Calculated properties

LaHg₃ (P6₃/mmc) was studied in PET-OMat, harmonic, on a structure that the potential relaxed and DFT didn't, where its lowest optical phonon at Γ (negative if imaginary) by a learned potential equals 17 cm⁻¹, its highest phonon at Γ without the LO shift by a learned potential equals 112 cm⁻¹, its lowest phonon among the waves that double the cell (negative if imaginary) by a learned potential equals 14 cm⁻¹, its most imaginary phonon (negative, or 0 if there is none) by a learned potential equals 0 cm⁻¹, its top of the phonon spectrum by a learned potential equals 112 cm⁻¹ and its mean phonon frequency by a learned potential equals 58 cm⁻¹. Within DFT-PBE, ScZnSi (P6₃/mmc) is found to have a density of 4.59 g/cm³, an energy above competing phases of 30 meV/atom, a cohesive energy of 3.79 eV/atom and a states at Fermi level of 0.41 per eV per atom.